First-principles data

Crystal  Space group  System  Theory  Theoretical VBM–CBM gap [eV]  expt.
BiSbSTe2  R3m, No. 160  +2% (0001) biaxial strain  GW (G0W0 from PBE)  0.57  -
Hg9Ni2K  P6/mmm, No. 191  -  LDA  0.00  -
monoclinic WO3  P21/c, No. 14  under uniaxial strain of +2% in the [010] direction  HSE06@PBE  3.01  WO3 (P21/c): band gap = 2.7 eV (n-type)
ordered Ta0.5Nb1.5AsN  Cm, No. 8  -  PBEsol  0.00  -